DFT results

Pd2V2C (space group R-3m) by DFT (r2SCAN) → imaginary part of the dielectric constant due to interband transitions at 3 eV 16, imaginary part of the dielectric constant due to interband transitions at 5 eV 9.6
CrW2V (space group P4/mmm) by DFT (r2SCAN) → imaginary part of the dielectric constant due to interband transitions at 3 eV 24, imaginary part of the dielectric constant due to interband transitions at 5 eV 24